Simulation summary

| crystal | system | theory | closest rhenium–selenium distance, charge state 0 [Å] | rhenium displacement from the lattice site in the 0 charge state [Å] | closest rhenium–selenium distance, charge state -1 [Å] | rhenium displacement from the lattice site in the -1 charge state [Å] |
|---|---|---|---|---|---|---|
| 2H-tungsten diselenide | substitutional Re on the W site | HSE06 | 2.47 | 0.17 | 2.44 | 0.33 |